Calculated properties

rev-vdW-DF2 predicts that TaF5 on clean Rh(111) (associative (non-dissociative) adsorption at 1.01 nm⁻²) has a length of the shortest adsorbate-to-surface Ta-Rh bond of 2.73 Å.